DFT results

| Compound | Case | Theory | Remark | Result |
|---|---|---|---|---|
| bare W(110) surface | one impact of a neutral 50 eV Ar atom, incidence angle 75° from the surface normal, impact parameters 1.79 and 1.24 Å to two top-layer W atoms, slab at 0 K, depth measured from the topmost host atom, positive inward | r2SCAN molecular dynamics | one trajectory, not a mean | E<sub>k</sub>(projectile) at t = 0.8 fs 50.02 eV; E<sub>k</sub>(projectile) at t = 5 fs 49.98 eV; E<sub>k</sub>(projectile) at t = 9.2 fs 49.96 eV; E<sub>k</sub>(projectile) at t = 13.4 fs 49.95 eV; E<sub>k</sub>(projectile) at t = 17.6 fs 49.92 eV; E<sub>k</sub>(projectile) at t = 21.8 fs 49.91 eV |
| WS<sub>2</sub> monolayer | one impact of a neutral 25 eV Ar atom, normal incidence, on a line 0.49 Å from S at the top and 1.42 Å from W 1.6 Å below the top, slab at 0 K, depth measured down from the highest host atom, negative above it | r2SCAN molecular dynamics | one trajectory, not a mean | E<sub>k</sub>(projectile) at t = 1.2 fs 25.01 eV; E<sub>k</sub>(projectile) at t = 7.1 fs 24.89 eV; E<sub>k</sub>(projectile) at t = 13.1 fs 23.79 eV; E<sub>k</sub>(projectile) at t = 19.4 fs 18.27 eV; E<sub>k</sub>(projectile) at t = 25.6 fs 8.34 eV; E<sub>k</sub>(projectile) at t = 29.6 fs 4.30 eV |
| MoS<sub>2</sub> monolayer | one impact of a neutral 25 eV Xe atom, normal incidence, aimed 0.1 Å from the highest Mo atom, path passing 1.77 Å from one top S and 1.80 Å from another, slab at 0 K, depth below the host's highest atom (negative above) | r2SCAN molecular dynamics | one trajectory, not a mean | E<sub>k</sub>(projectile) at t = 111.6 fs 0.21 eV; E<sub>k</sub>(projectile) at t = 196.6 fs 1.34 eV; E<sub>k</sub>(projectile) at t = 230.5 fs 3.86 eV; E<sub>k</sub>(projectile) at t = 255.4 fs 4.95 eV; E<sub>k</sub>(projectile) at t = 303.7 fs 5.23 eV |
| NH<sub>2</sub>/NH-terminated amorphous Si<sub>3</sub>N<sub>4</sub> after structural rearrangement | one impact of a neutral 25 eV Cl atom, normal impact, in-plane distance from the aim point 1.12 Å for N (depth 4.2 Å) and 0.41 Å for Si (depth 5.2 Å), sample at 0 K, depths referenced to the topmost host atom, negative outward | r2SCAN molecular dynamics | one trajectory, not a mean; a learned potential made the glass | E<sub>k</sub>(projectile) at t = 524.3 fs 0.15 eV |